Crystal; Space group; System; Method; Remark; Result
Ta3Pt4(110) surface; I4/mmm, no. 139; thickness t = 9.5 Å; r2SCAN+SOC; -; computed bandgap energy 0.00 eV
NbCo4Cu; F-43m, no. 216; Zn dopant on a Co site, 1 of 16 replaced; MACE-MPA-0 (machine-learned potential); -; substitution energy E_sub 0.09 eV
Ba2Ag3Se2S2(100) surface; I4/mmm, no. 139; thickness t = 4.8 Å; PBEsol; -; specific surface energy 0.51 J/m2
LiNbO2; P63/mmc; -; evGW@r2SCAN; -; computed ε(lowest unoccupied) − ε(highest occupied) 2.728 eV
SrRuPF(101) surface; P4/nmm, no. 129; thickness t = 14.5 Å; LDA; doubtful: it includes the strain energy of another functional's geometry; specific surface energy 1.37 J/m2
NbPd; P4/mmm, no. 123; -; r2SCAN; -; average volume per atom 16.1 Å3/atom
KInS(001) surface; Cmcm, no. 63; thickness t = 6.0 Å; HISS; -; E_vac − E_VBM 4.32 eV
RbKBrI(110) surface; P4/mmm, no. 123; thickness t = 3.5 Å; HSE06+D3(BJ); -; computed direct gap E_g,dir 4.942 eV